Crystal  Symmetry  Theory  Cell volume per atom [Å³/atom]
BaAgGa3  I4mm  DFT (PBEsol)  22.4